{"compound": "Bi4SeS3I4", "space_group": "Pm", "method": "r2SCAN meta-GGA", "remark": "doubtful: the cell and its end members may not have kept one structure", "energy of mixing from BiSI and BiSeI in the Pnma structure [meV/atom]": 1.506}